Computed values

PBEsol predicts that scandium and vanadium co-doped HfO2, monoclinic P21/c polymorph, 6.25% and 6.25% of cation sites respectively (zero pressure, one Hf28Sc2V2O64 SQS) (remark: not checked against measurements) has a mean optical dielectric constant of 5.32. r2SCAN+rVV10//rev-vdW-DF2 predicts that the reaction MoO2I2* → MoOI2* + O* on Mo(110) precovered with 10.7 NH per nm² (1.12 nm² cell) (remark: the same calculation in rev-vdW-DF2 missed its lab check on clean surfaces' barriers; the saddle has no imaginary mode on a rigid slab; the layer rearranges into a higher form than its reference, and a lower one may exist) has an ETS − E(gas-phase reactant) of -3.15 eV and a coverage-induced shift of the transition-state energy from its clean-surface value, both relative to the gas phase of 3.40 eV. transition-state theory on rev-vdW-DF2 with r2SCAN+rVV10's prefactor predicts that a single Na adatom on bare monoclinic ZrO2(-111) (remark: the same calculation in r2SCAN+rVV10 missed its lab check on barriers) has a surface-diffusion hop rate per path, second-lowest-barrier direction, 25 °C of 93000 s⁻¹, a surface-diffusion hop rate per path, second-lowest-barrier direction, 100 °C of 4.3e+06 s⁻¹, a surface-diffusion hop rate per path, second-lowest-barrier direction, 250 °C of 3.4e+08 s⁻¹ and a surface-diffusion hop rate per path, second-lowest-barrier direction, 400 °C of 3.8e+09 s⁻¹. ωB97M-V/SMD//B3LYP-D4 gives the attack of aqueous HF2⁻ on the SiGe cluster model SiF3-Si(SiH3)2GeH3 with cleavage of the Si–Si bond (3 extra explicit H2O, [etchant] = 1 M, associative pathway) (remark: this method missed its lab check) a Gibbs free energy barrier at 25 °C (largest rise from the reactants or any preceding minimum) of 28.0 kJ/mol and a common logarithm of the transition-state theory (TST) rate per bond per second in 1 molar etchant at 25 °C of 7.9. rev-vdW-DF2 gives COOH_ad on the rhodium (111) facet already bearing Cp ligands at a surface density of 1.9 nm⁻² (simulation cell of 1.57 nm² in the surface plane) a closest O(ads)–Rh(surf) contact of 2.21 Å, a closest C(ads)–Rh(surf) contact of 1.96 Å, a r_max(O–C), adsorbate-internal bonds of 1.35 Å and an intramolecular O–H bond length of the adsorbed species of 0.98 Å. r2SCAN gives a dangling bond on a Ge atom back-bonded to three Ge atoms, with H added, near the interface between GeO2 and Ge(001) (1.4 Å from interface 2 on the Ge side) (remark: one site in one model; a lower structure may be missing; not checked against measurements) a passivation energy E_pass vs. molecular H2 (EF = Ev + Eg/2 of Ge, exothermic if negative) of -0.29 eV. DD-PBE0 on HSE06 geometries predicts that Li on Ga's site next to interstitial H in beta-Ga2O3 [C2/m] (charge 0, spin 1/2, on the Ga site with 4 O at a mean 1.84 Å, about C1 symmetry, nucleus: O with 2 Ga at 1.89 to 2.00 Å and 1 Li at 1.90 Å, with the most spin) has a ¹⁷O Fermi contact term of -61.1 MHz, an electron–nuclear dipolar coupling constant T for ¹⁷O (A∥ = A_iso + 2T) of -127 MHz, a ¹⁷O nuclear quadrupole coupling e²Qq/h of -12.7 MHz and a net unpaired spin inside the atomic Voronoi polyhedron of 0.832 electrons. r2SCAN gives a Ga atom (bonded to 4 O; 3.88 Å from the defect) at an O vacancy (charge +2; the missing O was bonded to 2 In and 1 Ga; nearest metals In at 2.3 Å, In at 2.4 Å, Ga at 3.3 Å, In at 3.4 Å and In at 3.6 Å) in amorphous indium gallium oxide with an atomic In:Ga ratio of 1:1 (remark: such values missed their lab check; a learned potential made the glass) a ⁷¹Ga quadrupolar coupling constant C_Q of -17.2 MHz and an EFG asymmetry parameter η of 0.87. RPBE on rescaled rev-vdW-DF2 geometries gives inward hopping of O at the Ir (111) facet (5.2 O/nm² adlayer (3/cell), weakest-bound atom, subsurface ≤ 2.15 Å deep → 2.15–4.3 Å deep, most stable site of each range, rest on the surface) (remark: not checked against measurements; not the effective barrier, as the route passes a lower minimum that would trap the atom) an ETS − EIS without zero-point energy of 2.73 eV. RPBE//rev-vdW-DF2 gives the reaction Ru(C6H6)(tmm)* → Ru(tmm)* + C6H6* on Ru(0001) precovered with 7.5 NH per nm² (1.59 nm² cell, tmm: trimethylenemethane) (remark: the layer has a lower arrangement that the search missed; the path may rise further; any barrier to entering the layer is left out; only an estimate, as no saddle converged) an ETS − E(gas-phase reactant) of 2.25 eV. binary-encounter-Bethe (BEB) theory on G0W0 levels//ωB97X-D3(BJ) predicts that gaseous MgBr2 (name: magnesium dibromide) (remark: not checked against measurements) has an electron collisional ionisation rate coefficient in a Maxwellian plasma with kT_e = 2 eV of 4e-16 m³/s, an electron collisional ionisation rate coefficient in a Maxwellian plasma with kT_e = 3 eV of 3.4e-15 m³/s, an electron collisional ionisation rate coefficient in a Maxwellian plasma with kT_e = 5 eV of 2.1e-14 m³/s and an electron collisional ionisation rate coefficient in a Maxwellian plasma with kT_e = 10 eV of 9.7e-14 m³/s. r2SCAN predicts that a Si vacancy near the interface of Si2N2O on Si(001) (0.9 Å into the Si from interface 2, at a site bonded to 1 N + 1 O + 2 Si) (remark: one site in one model; shallow levels aren't counted; the carrier is trapped on other atoms nearby; a broken-symmetry spin state) has a most stable defect charge state with the Fermi energy at the top of the silicon valence band of 0.00 e and a thermodynamically stable charge state for EF at the Si CBM of -1 e. LAK ΔSCF on r2SCAN geometries gives an In atom (with a share of the trapped electrons; neighbours O at 2.07, 2.10 and 2.19 Å; nearest metal In at 2.92 Å; 1.41 Å from the defect) at an O vacancy (charge 0; the missing O was bonded to 4 In; nearest metals In at 1.4 Å, In at 2.0 Å, In at 2.4 Å, In at 2.5 Å and Zn at 3.3 Å) in amorphous indium zinc oxide with an atomic In:Zn ratio of 1:1 (remark: not checked against measurements; a learned potential made the glass) an In 3d binding energy relative to the average for indium in the defect-free film of -0.01 eV. DD-PBE0 on HSE06 geometries predicts that S_Si–Pt_Si in diamond cubic Si [Fd-3m, cubic] (charge +1, spin 1/2, about C1 symmetry, nucleus: Pt with 3 Si at 2.33 to 2.35 Å and 1 S at 2.45 Å, part of the defect and with the most spin) has a net unpaired spin inside the atomic Voronoi polyhedron of 0.224 electrons. r2SCAN+rVV10 predicts that the reaction As-Se + HF → As-F + H-Se of one molecule with one As-Se bond in amorphous phase of As2Se3 (attack at the As of one AsSe3 unit, 2.4 Å bond taken as typical, leaving Se shared by 2 As with a bridging angle of 100°) (remark: a learned potential made the glass; the highest of 2 saddles) has a ZPE of the transition state minus that of the free gas and the empty glass of -0.02 eV. BEEF-vdW + harmonic transition-state theory on rescaled rev-vdW-DF2 geometries and vibrations gives outward migration of chlorine at the Si/Ti-terminated (0001) surface of Ti5Si3 (2.1 Cl nm⁻², initial state: lowest-energy site 2.15–4.3 Å deep, final state: lowest-energy site ≤ 2.15 Å deep) (remark: not checked against measurements) a rate constant at 200 °C expressed as log₁₀(k/s⁻¹) of -21.3, a rate constant at 300 °C expressed as log₁₀(k/s⁻¹) of -15.4 and a rate constant at 400 °C expressed as log₁₀(k/s⁻¹) of -11.2.